DFT results

When La at the Ba position in rhombohedral Ba6IrPt2 (space group R-3) (substitution level 1/24) is calculated with PET-OMat-S (machine-learned potential), the substitution energy E_sub is -0.6 eV. When orthorhombic Cs2PdTe2 (space group Pbam) is calculated with MACE-MPA-0 (machine-learned potential), the B0 is 18 GPa. We ran DFT (LDA) on trigonal In8P3As5 (space group P3m1) and found that its computed gap between the highest occupied and lowest unoccupied levels is 0.000 eV. When hexagonal Hf6PtSe2(10-10) (space group P-62m) (6.4 Å thick) is calculated with r²SCAN+SOC, the E_vac − EF is 3.8 eV. We ran DFT-r2SCAN on the (110) surface of Hf3Zr2C2N3 (space group I4mm) (9.1 Å film) and found that its density of states N(E) averaged over approximately EF ± 0.2 eV is 0.188 states/eV per atom. When a neutral Ta-on-Ru antisite defect in tetragonal Ti3TaRu2 (space group P4/mmm) (periodic cell with 24 atoms) is calculated with DFT-r2SCAN, the mean outward relaxation of the nearest neighbours around the defect is 0.034 Å and the maximum change in position of a host atom is 0.063 Å. We ran DFT-HSE06 on orthorhombic MnAu5Cu6(001) (space group Immm) (17.8 Å thick) and found that its magnetic moment per atom is 0.4 μB/atom. We ran HISS on a 2D sheet of VSe2H and found that its electron affinity is 4.0 eV. We ran DFT-HSE06 on cubic Pu4AsP3 (space group Pm-3m) (remark: doubtful: it includes the strain energy of another functional's geometry) and found that its ΔH_mix relative to PuAs (Fm-3m) and PuP (Fm-3m) is -161.7 meV atom⁻¹. When the (11-20) surface of Sc2N (space group R-3m) (9.6 Å film) is calculated with DFT (LDA), the E_vac − EF is 3.1 eV. We ran HSEsol on rhombohedral TaNb2WC4(11-20) (space group R3m) (7.8 Å thick) (remark: doubtful: it includes the strain energy of another functional's geometry) and found that its surface energy σ is 3.4 J/m^2. We ran HISS on Nb substituting for Al in Co2AlSi2 (space group P-3m1) (1 in 6) and found that its density of states N(E) averaged over approximately EF ± 0.4 eV is 0.166 states/eV per atom. We ran PET-MAD-S 1.6 (machine-learned potential) on trigonal VMo3Ga2C2 (space group P3m1) (remark: without LO-TO splitting) and found that its maximum zone-center phonon frequency (no LO-TO splitting) is 624 cm⁻¹. We ran DFT-r2SCAN on cubic Hf3Co (space group Pm-3n) and found that its density of states N(E) averaged over approximately EF ± 0.4 eV is 1.238 states/eV per atom. When orthorhombic Mg8Pd2Sn3(100) (space group Cmmm) (8.7 Å thick) is calculated with DFT-PBEsol, the E_vac − EF is 4.0 eV. We ran DFT-r2SCAN on tetragonal RuNi4Al5 (space group P4/mmm) and found that its density of states N(E) averaged over approximately EF ± 0.4 eV is 0.431 states/eV per atom. We ran HSE12s+SOC on tetragonal Rb2HgO2(110) (space group I4/mmm) (8.7 Å thick) (remark: doubtful: it includes the strain energy of another functional's geometry) and found that its surface energy σ is 0.2 J/m^2. When the (110) surface of MgRuCoGe (space group F-43m) (6.3 Å film) is calculated with DFT-PBEsol, the surface energy σ is 1.7 J/m^2. We ran MACE-MPA-0+D3(BJ) (machine-learned potential) on monoclinic Si4SOSe6 (space group Cm) and found that its B0 is 18 GPa. When tetragonal NaHg2GaO4 (space group I-42m) is calculated with TASK, the harmonic mean of the directional hole effective masses is 0.702 m₀. We ran DFT-r2SCAN on Cd at the In position (14-fold site) in tetragonal ZrTiPd2Cu2In2 (space group P-4m2) (substitution level 1/8) and found that its lattice constant a is 4.516 Å, its unit-cell parameter c is 6.433 Å, its average of the 14 shortest interatomic distances from the doping site is 2.979 Å and its relative change in volume per atom is -0.143 %. When stannite Cu2CdSnS4 is calculated with AK13, the computed largest energy gap near the Fermi level is 0.992 eV and the computed gap between the highest occupied and lowest unoccupied levels is 0.751 eV. When Cu2CdSnS4 (I-42m) is measured, the band gap is 1.37 eV. When Mg at the Nb position in trigonal Ba3SrNb2O9 (space group P-3m1) (substitution level 1/4) is calculated with PBE0 (remark: doubtful), the computed largest energy gap near the Fermi level is 2.292 eV and the computed gap between the highest occupied and lowest unoccupied levels is 2.292 eV. We ran B3LYP on Ga substituting for Ge in HfGeO4 (space group I41/amd) (1 in 8) and found that its computed largest energy gap near the Fermi level is 5.272 eV, its computed gap between the highest occupied and lowest unoccupied levels is 0.732 eV, its net spin magnetisation per cell is 1 μB and its largest single-site spin moment (m_max) is 0.199 μB.